Calculated properties

* BSe in Fmm2: DFT (LDA) (remark: without LO-TO splitting) highest-frequency Γ mode without LO–TO splitting 1004 cm-1
* VNbAs2P2 in #8: PBEsol+DMFT calculated energy gap 0.00 eV
* Ge2O3 in R-3: DFT (LDA) C13 12.73 GPa, C33 37.63 GPa, C44 5.81 GPa, Poisson's ratio (Voigt–Reuss–Hill average) 0.281
* SnSi2Ge3 in Cm, +1% biaxial strain in the (001) plane: GFN1-xTB (tight binding) volume per atom 24.8 Å³/atom
* VO (vanadium(II) oxide) in #129: DFT-PBEsol electronic density of states near the Fermi level (within about 0.2 eV) 0.723 states/eV per atom, average Fermi velocity 3.573 10⁵ m/s
* MgZn2S3 in #31: DFT-HSE06 calculated energy gap 3.62 eV
* Cd2HgZnTe4 in #160: DFT-r2SCAN effective mass of electrons 0.06 mₑ
* Ba2BiNbO6 in #148: r2SCAN+D3(BJ)-ATM static k value 256.4
* ZrCuGe in #189: DFT-HSE06 calculated energy gap 0.00 eV
* Mg2La3Ag in #123: optB88-vdW volume per atom 29.6 Å³/atom
* Ni2AgAl in #69: DFT-r2SCAN volume per atom 12.7 Å³/atom
* scheelite-type lanthanum orthoarsenate: r2SCAN+D3(BJ)-ATM (remark: without LO-TO splitting) highest-frequency Γ mode without LO–TO splitting 834 cm-1